Calculations on diffusion of the pair of substitutional Al and a vacancy on Si sites in bulk fluorite NiSi2 with r2SCAN (remark: not checked against measurements) yield a migration barrier E_m of 1.44 eV. Calculations on Mn replacing Ga in ordered Ga0.5Al0.5Sb (space group P-4m2, no. 115) (ordered alloy) with r2SCAN+rVV10 with HSE06 band edges (remark: spin-orbit coupling matters here, and is left out; less sure for a partly filled d or f shell; this method missed its lab check) yield an acceptor level (0/-1) above E_v of 0.10 eV and an acceptor level (0/-1) below E_c of 1.00 eV. Calculations on InAlP2 (space group P-4m2) in which Be replaces 3.12% of the In atoms (3.4×10²⁰ cm⁻³) (ordered alloy, periodic dopants in charge state q = 0, undoped lattice parameters from r2SCAN, w/o SOC) with TASK on r2SCAN geometries (remark: the same calculation in HSE06 missed its lab check; the band edge that is followed isn't the host's outermost in this method) yield a calculated E_g(charged) − E_g(neutral) for the undoped host with as many holes in jellium of 0.016 eV. Calculations on Ni migration by the interstitial mechanism in Si2N2O (space group Cmc21) (path: the lowest for long-range travel along one line, charge +1) with r2SCAN (remark: not checked against measurements) yield a diffusion barrier of 0.19 eV. With r2SCAN+rVV10, we obtain for the reaction Se-Se + H2 → Se-H + H-Se of one molecule with one Se-Se bond in As2Se3 with an amorphous structure (d(Se–Se) = 2.36 Å for a single typical bond, attacked Se: 1 Se, 1 As, leaving Se: 1 Se, 1 As, 97° to the bond) (remark: barely checked against measurements; a learned potential made the glass; other bonds change too; probably about 0.2 eV too low, to judge by coupled cluster on molecules) an energy of the transition state with respect to the separated reactants (free molecule and glass) of 1.50 eV and an E_TS − E(lowest state of the molecule beside the bond) of 0.95 eV. Calculations on the reaction Si-Si + HCl → Si-Cl + H-Si of one molecule with one Si-Si bond in Si44O66 model of amorphous SiOₓ with x = 1.5 (one typical bond, r = 2.31 Å, attacked Si with CN_O = 1 and CN_Si = 3, leaving Si with CN_O = 3 and CN_Si = 1, leaving-atom angles to the bond 105°/111°/116°) with transition-state theory on r2SCAN+rVV10 (remark: not checked against measurements; the glass is a bond-switching model; other bonds change too; may be several orders of magnitude too high; no tunnelling or back reaction) yield a lg k at 25 °C (rate constant k in s⁻¹, reactant molecule already beside the bond) of -16.9 and a common logarithm of the rate per bond in s⁻¹ at sorption equilibrium with 1 bar of gas at 25 °C of -19.3. With LDA on r2SCAN+rVV10 geometries, we obtain for an unsupported 6-cation-layer Hf0.5Zr0.5O2 (001) slab cleaved from the antipolar Pbca phase (indexed on a 10.0 × 5.2 × 5.1 Å cell, Hf and Zr in alternate planes, bare, doped with 2 N for O and 1 O vacancy per 53 Å² cell, dopants in the middle layers) (remark: not checked against measurements; the doped film is only metastable; includes a lasting rearrangement of the host; includes a rearrangement of a face) a N solution energy E_sol (NH3 as source, H2O as by-product) of 3.034 eV per N and a magnitude of the dopant-induced change in the vacuum potential step across the slab of 0.44 eV. With HSE06, we obtain for the complex formed by Cl replacing O and Zn replacing Al in α-aluminum(III) oxide (space group R-3c, no. 167) (charge +1, spin 1/2, about C1 symmetry, nucleus: Al with 5 O at 1.78 to 2.03 Å and 1 Cl at 2.25 Å, 2.03 Å from the atom with the most spin) (remark: the sign means little, as η is near 1) a quadrupole coupling constant C_Q(²⁷Al) of 5.23 MHz and an electric field gradient asymmetry parameter of 0.98. Calculations on antipolar o-Hf0.5Zr0.5O2 (Pbca) with 3.12% Be cation substitution compensated by 1.56% vacancies on the O sublattice (in-plane lattice fixed to the polar phase's (111) plane at 0% biaxial strain, most stable orientation of this phase, one Zr16Hf15BeO63 special quasirandom structure) with r2SCAN+rVV10 yield a mean Be charge state from Bader partitioning, positive for electron loss of 1.76 e, a mean Hf charge state from Bader partitioning, positive for electron loss of 2.73 e, a mean Zr charge state from Bader partitioning, positive for electron loss of 2.69 e and a mean O charge state from Bader partitioning, positive for electron loss of -1.36 e. Calculations on a regular Si atom (as a self-trapping site) near the interface of SiO2 on the polar faces of 4H-SiC (model 3) (1.9 Å into the amorphous SiO2 from interface 2, the C face, (000-1), of 4H-SiC against SiO2, at a site bonded to 4 O) with r2SCAN (remark: one site in one model; shallow levels aren't counted) yield a thermodynamically stable charge state over the entire 4H-SiC band gap of 0.00 e. Calculations on substitutional Zn on the Co site at the coincidence-site interface of Si-terminated CoSi2(111) and β-Si3N4(0001) (optimal segregation site, A = 0.49 nm² per solute, coincidence lattice of 4:1 surface meshes, azimuthal rotation 0°, Si3N4 strained by -1.2% and -1.2%) with r2SCAN (remark: an idealized interface, with no sites tried inside the Si3N4) yield a shortest Zn-Si distance from the solute of 2.42 Å, a Zn solute charge from Bader analysis of -0.12 e and a Voronoi volume V_V of solute Zn of 14.6 Å3. With rev-vdW-DF2 with HSE06 band edges, we obtain for vanadium replacing Te in paratellurite (tellurium(IV) oxide) (each chemical potential set to the energy per atom of the pure element) (remark: not checked against measurements) a formation energy ΔE_f with the Fermi level at the center of the bandgap of -3.53 eV and a lowest-formation-energy charge state at midgap of 1 e. Calculations on an O atom (neighbours Ga at 1.83 Å (which has 4 O), Ga at 1.94 Å (4 O), Ga at 2.09 Å (5 O); 3.92 Å from the defect) at an O vacancy (charge +1; the missing O was bonded to 4 Ga; nearest metals Ga at 1.8 Å, Ga at 2.0 Å, Ga at 2.2 Å, Ga at 2.4 Å and Ga at 3.0 Å) in a-Ga-Zn-O (cation ratio Ga:Zn = 5:1) with r2SCAN (remark: not checked against measurements; a learned potential made the glass; this form is never the stable one in HSE06) yield an isotropic hyperfine interaction constant of the ¹⁷O nucleus of -116 MHz, an oxygen-17 principal hyperfine parameter A of smallest magnitude of -105 MHz, a principal value of A(¹⁷O) with the second-largest magnitude of -106 MHz and a principal ¹⁷O hyperfine coupling constant of largest magnitude of -135 MHz. Calculations on the aqueous reaction H3PO4 + Sc(OH)2(NHScF2(H2O))(H2O) → ScF2(OP(O)(OH)2)(H2O) + Sc(OH)2(NH2)(H2O) (undissociated molecules at 1 mol/L in pure water, no explicit solvent) with r2SCAN-D4/SMD//B3LYP-D4 (remark: checked against only a few measurements) yield a reaction Gibbs energy Δ_rG at 25 °C of -93.0 kJ mol⁻¹. With HSE06 ΔSCF on r2SCAN+rVV10 geometries, we obtain for an N atom (in C6H18HfN3; bonded to 2 C and Hf, and to Zr of the surface) of the adsorbed product of the step O-H* + Hf(NMe2)4 → O-Hf(NMe2)3* + HNMe2 on surface-hydroxylated m-ZrO2(001) (7.5 OH_br/nm²) (θ = 0.93 nm⁻²) (remark: not checked against measurements; the product may have lower forms) a ΔE_B(N 1s) vs. N bonded to 2 C and 1 Hf in Hf(NMe2)4(g) of -0.08 eV. Calculations on water-induced Cd–S bond scission in aqueous Cd(OH)(H2O)2-SH (a molecular model of CdS) (pure-water hydrolysis, 3 explicit water molecules added) with ωB97M-V/SMD//B3LYP-D4 (remark: this method missed its lab check; the metal has fewer neighbors than in many solids, so may react far more easily than its film; the metal may hold too few waters; ωB97M-V's barriers on metals are below measured ones) yield an effective activation Gibbs energy at 25 °C (maximum rise above the lowest preceding minimum, reactants included) of 63.4 kJ mol⁻¹ and a log10 of the Eyring rate constant per bond (s⁻¹) in pure water at 25 °C of 1.7.